Computed values

With DFT (PBEsol), we obtain for ordered Sn0.5Si0.5O2 (C222_1, #20) a shear modulus (Hill average) of 15.81 GPa and a Young's modulus (Hill average) of 30.52 GPa.
Calculations on the (11-20) surface of In2GaSbAs2 (P3m1, #156) (4.4 Å slab) with HSEsol yield an electron affinity of 3.6 eV.
Calculations on Mg3Cd2BeZn2S8 (Cmm2) with DFT (PBEsol) yield an energy of mixing from Mg3Cd2Zn3S8 and Mg3Cd2Be3S8 in the Cmm2 structure of -5.629 meV/atom.
Calculations on a Ti_i^0 center in ordered Hf0.5Ti0.5S0.5Se1.5 (P3m1, #156) (pure-element reservoirs, 24-atom supercell) with PET-MAD-S 1.6 (machine-learned potential) (remark: doubtful: it includes the strain energy of another functional's geometry) yield a formation energy of -1.9 eV.
With DFT (PBEsol), we obtain for the (100) surface of D023 ZrAl3 (I4/mmm) (4.0 Å film) a density of states within about 0.2 eV of the Fermi level of 0.695 states/eV per atom.
With DFT (PBEsol), we obtain for the (10-10) surface of InBi (indium bismuthide) (P6_3/mmc, #194) (7.2 Å slab) a density of states within about 0.2 eV of the Fermi level of 0.515 states/eV per atom.
With DFT (LDA), we obtain for a V_Mo^0 center (next to 6 S) in MoSTe (P-3m1, #164) (pure-element reservoirs, 36-atom supercell) (remark: doubtful: it includes the strain energy of another functional's geometry) a formation energy of 6.0 eV.
Calculations on the (010) surface of Ga2AlAs2Sb (Cm) (8.4 Å film) with PET-OMat-S (machine-learned potential) yield a surface energy of 0.5 J/m2.
With PET-MAD-S 1.6 (machine-learned potential), we obtain for Al6SbP2As3 (P31m, #157) a volume of 23 Å³/atom.
With DFT (LDA), we obtain for ordered W0.5Mo0.5Te2 (C2/m, #12) a calculated smallest direct gap of 0.969 eV.
With DFT (PBEsol), we obtain for the (001) surface of rock-salt tin(II) telluride (Fm-3m, #225) (6.3 Å slab) a calculated band gap of 0.5 eV. When bulk SnTe (NaCl type, Fm-3m) is measured, the band gap is 0.18 eV (300 K).
With HSE06@PBE, we obtain for InAlPAs (R3m) a calculated band gap of 1.8 eV.